| Crystal | Space group | Theory | Remark | ΔE_mix vs. C2 Ge3SiO8 and C2 Sn3SiO8 [meV per atom] |
|---|---|---|---|---|
| Sn2GeSiO8 | C2, No. 5 | LAK | doubtful: it includes the strain energy of another functional's geometry | -2.640 |